Relaxed structures from a DFT study of hexafluoroacetylacetone (enol) adsorbed on bare Al(111)

They can include metastable forms and reference structures, such as a clean host or a free molecule. Learned potentials proposed many of the starting structures, and made any amorphous part.

A slab (Al64C5F6H2O2), relaxed in r2SCAN+rVV10 with the first 32 atoms held:
79
Lattice="11.281 0 0 -5.6405 9.7697 0 0 0 28" pbc="T T F"
Al 0 1.628 5
Al 2.82 1.628 5
Al 5.641 1.628 5
Al 8.461 1.628 5
Al -1.41 4.071 5
Al 1.41 4.071 5
Al 4.23 4.071 5
Al 7.051 4.071 5
Al -2.82 6.513 5
Al 0 6.513 5
Al 2.82 6.513 5
Al 5.641 6.513 5
Al -4.23 8.956 5
Al -1.41 8.956 5
Al 1.41 8.956 5
Al 4.23 8.956 5
Al 1.41 0.814 7.303
Al 4.23 0.814 7.303
Al 7.051 0.814 7.303
Al 9.871 0.814 7.303
Al 0 3.257 7.303
Al 2.82 3.257 7.303
Al 5.641 3.257 7.303
Al 8.461 3.257 7.303
Al -1.41 5.699 7.303
Al 1.41 5.699 7.303
Al 4.23 5.699 7.303
Al 7.051 5.699 7.303
Al -2.82 8.141 7.303
Al 0 8.141 7.303
Al 2.82 8.141 7.303
Al 5.641 8.141 7.303
Al 1.392 2.449 9.588
Al 7.045 2.45 9.589
Al 9.865 2.434 9.579
Al 4.213 2.464 9.581
Al -2.836 4.926 9.597
Al -0.003 4.925 9.6
Al 2.814 4.907 9.621
Al 5.623 4.91 9.623
Al -4.226 7.33 9.634
Al 1.386 7.314 9.629
Al 4.222 7.336 9.625
Al -2.816 9.755 9.62
Al -0.036 9.751 9.615
Al 2.814 9.759 9.609
Al 5.63 9.766 9.612
Al -1.406 7.322 9.806
Al -1.431 4.053 11.796
Al -0.017 1.627 11.909
Al 8.454 1.625 11.9
Al 2.784 1.687 11.869
Al 5.641 1.682 11.853
Al 1.407 4.075 11.891
Al 4.222 4.097 11.936
Al 7.038 4.085 11.912
Al 1.4 8.947 11.896
Al -4.27 8.966 11.914
Al 4.212 8.951 11.945
Al 2.812 6.516 11.969
Al 5.632 6.521 11.976
Al -2.862 6.505 12.15
Al -1.432 9.056 12.139
Al 0.033 6.469 12.272
O -1.526 9.26 13.929
O -2.235 6.519 14.061
C -0.757 6.451 14.279
F -1.11 4.096 14.546
H -2.629 7.134 14.701
C -0.684 8.865 14.871
F 6 1.202 15.055
C -0.551 5.196 15.104
C -0.274 7.6 15.071
F 0.759 4.947 15.265
C 5.4 0.22 15.773
H 0.431 7.402 15.867
F -1.095 5.287 16.336
F 4.352 0.789 16.393
F 0.63 9.597 16.711

A slab (Al64C5F6H2O2), relaxed in r2SCAN+rVV10 with the first 32 atoms held:
79
Lattice="11.281 0 0 -5.6405 9.7697 0 0 0 28" pbc="T T F"
Al 0 1.628 5
Al 2.82 1.628 5
Al 5.641 1.628 5
Al 8.461 1.628 5
Al -1.41 4.071 5
Al 1.41 4.071 5
Al 4.23 4.071 5
Al 7.051 4.071 5
Al -2.82 6.513 5
Al 0 6.513 5
Al 2.82 6.513 5
Al 5.641 6.513 5
Al -4.23 8.956 5
Al -1.41 8.956 5
Al 1.41 8.956 5
Al 4.23 8.956 5
Al 1.41 0.814 7.303
Al 4.23 0.814 7.303
Al 7.051 0.814 7.303
Al 9.871 0.814 7.303
Al 0 3.257 7.303
Al 2.82 3.257 7.303
Al 5.641 3.257 7.303
Al 8.461 3.257 7.303
Al -1.41 5.699 7.303
Al 1.41 5.699 7.303
Al 4.23 5.699 7.303
Al 7.051 5.699 7.303
Al -2.82 8.141 7.303
Al 0 8.141 7.303
Al 2.82 8.141 7.303
Al 5.641 8.141 7.303
Al 2.826 0.009 9.608
Al 5.619 0.012 9.627
Al 8.427 0.006 9.614
Al 11.277 0.002 9.586
Al 7.025 2.444 9.622
Al 9.844 2.449 9.58
Al 1.408 2.482 9.617
Al 4.224 2.471 9.629
Al 0.016 4.889 9.618
Al 5.609 4.871 9.595
Al 8.442 4.901 9.595
Al -4.225 7.335 9.579
Al -1.414 7.341 9.616
Al 1.414 7.326 9.631
Al 4.186 7.316 9.603
Al 2.815 4.907 9.8
Al 5.655 6.534 11.798
Al -0.05 1.601 11.857
Al 2.817 1.623 11.895
Al 8.426 1.638 11.928
Al -1.476 4.075 11.861
Al 7.029 4.084 11.921
Al -2.828 6.531 11.92
Al -0.011 6.544 11.912
Al -4.229 8.965 11.895
Al 4.211 8.98 11.88
Al 5.619 1.647 11.971
Al -1.414 8.97 11.95
Al 1.393 8.978 11.961
Al 1.319 4.028 12.137
Al 4.241 4.072 12.153
Al 2.835 6.599 12.259
O 1.189 3.853 13.929
O 3.915 4.614 14.061
C 3.237 5.931 14.269
F 5.453 6.798 14.547
H 3.581 3.971 14.708
C 1.105 4.793 14.858
F -1.24 4.611 15.046
C 1.995 5.782 15.053
C 4.218 6.736 15.098
F 3.78 7.996 15.255
C -0.09 4.622 15.763
H 1.808 6.502 15.839
F 4.403 6.221 16.332
F -0.038 3.448 16.417
F -0.2 5.596 16.674

A slab (Al64C5F6H2O2), relaxed in r2SCAN+rVV10 with the first 32 atoms held:
79
Lattice="11.281 0 0 -5.6405 9.7697 0 0 0 28" pbc="T T F"
Al 0 1.628 5
Al 2.82 1.628 5
Al 5.641 1.628 5
Al 8.461 1.628 5
Al -1.41 4.071 5
Al 1.41 4.071 5
Al 4.23 4.071 5
Al 7.051 4.071 5
Al -2.82 6.513 5
Al 0 6.513 5
Al 2.82 6.513 5
Al 5.641 6.513 5
Al -4.23 8.956 5
Al -1.41 8.956 5
Al 1.41 8.956 5
Al 4.23 8.956 5
Al 1.41 0.814 7.303
Al 4.23 0.814 7.303
Al 7.051 0.814 7.303
Al 9.871 0.814 7.303
Al 0 3.257 7.303
Al 2.82 3.257 7.303
Al 5.641 3.257 7.303
Al 8.461 3.257 7.303
Al -1.41 5.699 7.303
Al 1.41 5.699 7.303
Al 4.23 5.699 7.303
Al 7.051 5.699 7.303
Al -2.82 8.141 7.303
Al 0 8.141 7.303
Al 2.82 8.141 7.303
Al 5.641 8.141 7.303
Al 11.259 0.012 9.627
Al 1.396 2.438 9.615
Al 4.235 2.426 9.617
Al 7.015 2.424 9.617
Al 9.865 2.433 9.608
Al -0.004 4.877 9.578
Al 2.797 4.893 9.594
Al 5.621 4.905 9.58
Al 8.457 4.887 9.586
Al 4.216 7.349 9.622
Al -1.423 7.372 9.603
Al 1.406 7.362 9.595
Al 7.028 7.353 9.614
Al -2.817 9.766 9.631
Al 2.791 9.761 9.63
Al -0.022 9.764 9.8
Al -0.011 6.489 11.798
Al 2.787 1.621 11.91
Al 8.463 1.633 11.896
Al -1.418 4.064 11.895
Al 1.39 4.068 11.919
Al 4.193 4.125 11.86
Al 7.048 4.127 11.857
Al -2.852 6.517 11.88
Al 2.797 6.525 11.921
Al 5.614 6.538 11.928
Al -0.015 1.624 11.95
Al -4.259 8.958 11.96
Al 4.203 8.964 11.971
Al 5.631 1.729 12.139
Al 1.413 8.945 12.153
Al -1.477 8.899 12.259
O 5.71 1.927 13.932
O 0.78 8.958 14.062
C -0.7 8.883 14.27
F -0.336 6.531 14.546
H 1.166 9.576 14.704
C 4.853 1.529 14.861
F 3.826 3.646 15.046
C 4.445 0.262 15.054
C -0.904 7.63 15.097
F -2.213 7.374 15.252
H 3.728 0.061 15.839
C 4.398 2.648 15.764
F -0.367 7.727 16.333
F 5.438 3.196 16.416
F 3.503 2.253 16.677

A slab (Al64C5F6H2O2), relaxed in rev-vdW-DF2 with the first 32 atoms held:
79
Lattice="11.4311 0 0 -5.7155 9.8996 0 0 0 28.3724" pbc="T T F"
Al 0 1.65 5.066
Al 2.857 1.65 5.066
Al 5.716 1.65 5.066
Al 8.573 1.65 5.066
Al -1.429 4.125 5.066
Al 1.429 4.125 5.066
Al 4.286 4.125 5.066
Al 7.145 4.125 5.066
Al -2.857 6.6 5.066
Al 0 6.6 5.066
Al 2.857 6.6 5.066
Al 5.716 6.6 5.066
Al -4.286 9.075 5.066
Al -1.429 9.075 5.066
Al 1.429 9.075 5.066
Al 4.286 9.075 5.066
Al 1.429 0.825 7.4
Al 4.286 0.825 7.4
Al 7.145 0.825 7.4
Al 10.002 0.825 7.4
Al 0 3.3 7.4
Al 2.858 3.3 7.4
Al 5.716 3.3 7.4
Al 8.573 3.3 7.4
Al -1.429 5.775 7.4
Al 1.429 5.775 7.4
Al 4.286 5.775 7.4
Al 7.145 5.775 7.4
Al -2.857 8.249 7.4
Al 0 8.249 7.4
Al 2.858 8.249 7.4
Al 5.716 8.249 7.4
Al 1.428 2.469 9.711
Al 4.286 2.493 9.708
Al 7.152 2.474 9.721
Al 10.011 2.451 9.709
Al -2.863 4.984 9.724
Al 0.013 4.984 9.716
Al 2.87 4.969 9.749
Al 4.295 7.428 9.749
Al -5.708 9.885 9.741
Al -2.833 9.867 9.736
Al -0.027 9.866 9.743
Al 2.864 9.88 9.742
Al 5.716 4.972 9.759
Al -4.261 7.42 9.759
Al 1.417 7.402 9.752
Al -1.404 7.404 9.958
Al 2.86 1.684 12.024
Al 5.745 1.687 12.02
Al -1.42 4.102 11.951
Al 1.453 4.113 12.041
Al 0.015 1.626 12.072
Al 8.598 1.625 12.08
Al 4.313 4.139 12.102
Al 7.172 4.123 12.093
Al 2.883 6.586 12.133
Al 5.761 6.594 12.145
Al 1.438 9.039 12.065
Al 4.304 9.044 12.111
Al -4.274 9.058 12.08
Al -1.414 9.16 12.332
Al -2.843 6.57 12.351
Al 0.079 6.532 12.49
O -1.494 9.355 14.134
O -2.182 6.574 14.293
C -0.701 6.523 14.505
F -1 4.146 14.759
H -2.588 7.176 14.955
C -0.634 8.961 15.072
F 6.153 1.175 15.232
C -0.457 5.264 15.324
C -0.216 7.69 15.276
F 0.873 5.041 15.469
C 5.542 0.195 15.965
H 0.507 7.504 16.07
F 4.493 0.783 16.592
F -0.991 5.333 16.576
F 0.705 9.7 16.912

A slab (Al64C5F6H2O2), relaxed in vdW-DF2 with the first 32 atoms held:
79
Lattice="11.5698 0 0 -5.7849 10.0198 0 0 0 28.7168" pbc="T T F"
Al 0 1.67 5.128
Al 2.892 1.67 5.128
Al 5.785 1.67 5.128
Al 8.678 1.67 5.128
Al -1.446 4.175 5.128
Al 1.446 4.175 5.128
Al 4.338 4.175 5.128
Al 7.231 4.175 5.128
Al -2.892 6.68 5.128
Al 0 6.68 5.128
Al 2.892 6.68 5.128
Al 5.785 6.68 5.128
Al -4.338 9.185 5.128
Al -1.446 9.185 5.128
Al 1.446 9.185 5.128
Al 4.338 9.185 5.128
Al 1.446 0.835 7.49
Al 4.338 0.835 7.49
Al 7.231 0.835 7.49
Al 10.124 0.835 7.49
Al 0 3.34 7.49
Al 2.892 3.34 7.49
Al 5.785 3.34 7.49
Al 8.678 3.34 7.49
Al -1.446 5.845 7.49
Al 1.446 5.845 7.49
Al 4.338 5.845 7.49
Al 7.231 5.845 7.49
Al -2.892 8.349 7.49
Al 0 8.349 7.49
Al 2.892 8.349 7.49
Al 5.785 8.349 7.49
Al -1.419 2.47 9.832
Al 1.47 2.497 9.832
Al 0.027 5.042 9.827
Al -5.754 9.995 9.846
Al 4.351 2.517 9.873
Al 7.245 2.493 9.853
Al -2.884 5.045 9.862
Al 2.921 5.032 9.903
Al 5.808 5.042 9.926
Al -4.296 7.505 9.915
Al -1.437 7.498 9.889
Al 1.44 7.478 9.869
Al 4.363 7.509 9.865
Al -2.858 9.98 9.855
Al -0.033 9.966 9.868
Al 2.902 9.984 9.857
Al -1.386 4.181 12.117
Al 0.058 1.607 12.208
Al 8.734 1.593 12.236
Al 2.951 1.651 12.241
Al 5.838 1.652 12.223
Al 1.496 4.13 12.22
Al 1.395 9.049 12.229
Al 4.418 4.18 12.316
Al 7.325 4.156 12.291
Al 2.948 6.646 12.329
Al -4.185 9.119 12.279
Al 4.394 9.115 12.254
Al 5.944 6.676 12.391
Al -2.754 6.603 12.911
Al -1.387 9.258 12.948
Al 0.152 6.513 13.05
O -1.364 9.366 14.752
O -2.099 6.48 14.881
C -0.569 6.472 15.098
F -0.771 4.059 15.216
H -2.538 6.93 15.631
C -0.501 8.931 15.684
F 6.507 0.966 15.759
C -0.295 5.182 15.863
C -0.12 7.648 15.895
F 1.061 5.007 16.033
C 5.823 0.045 16.544
H 0.586 7.455 16.691
F -0.863 5.153 17.124
F 4.814 0.741 17.164
F 0.908 9.649 17.516
